First-principles data

We ran r²SCAN+rVV10 on triclinic C38H30Cl2O2P2Ru in P-1, no. 2 and found that its modulus of the chlorine nuclear quadrupole coupling e²Qq/h is 42.6 MHz and its highest zero-field quadrupole resonance frequency of the Cl nuclei is 21.3 MHz.

We ran HSE06 on tetragonal Cu3RhLa2Sb4 in P-4m2, no. 115 and found that its computed electronic band gap Eg with SOC included is 0.00 eV.

When monoclinic KCN4HO5 in Cc, no. 9 is calculated with r2SCAN, the elastic constant C46 is 0.6 GPa.

We ran r2SCAN on tetragonal Al2NbZr2 in P4/mbm, no. 127 and found that its computed bandgap is 0.0 eV.

We ran r2SCAN on monoclinic InNiLa4 in P21/m, no. 11 and found that its E_form is -0.3 eV atom⁻¹.

We ran r2SCAN on tetragonal Ga7AgCa2 in P4mm, no. 99 and found that its mean atoms-in-molecules (AIM) charge on Ca is 1.41 e, its mean atoms-in-molecules (AIM) charge on Ag is -0.79 e and its mean atoms-in-molecules (AIM) charge on Ga is -0.29 e.

We ran r2SCAN on orthorhombic Ni5Co2Mn in Fmm2, no. 42 and found that its magnetic moment at the Mn site is 3.52 μB and its magnetic moment at the Co site is 2.03 μB.

When FrRbI2 in R-3m is calculated with r²SCAN+rVV10, the basal-plane hole effective mass is 2.6 m₀ and the hole effective mass along the c axis is 2.8 m₀.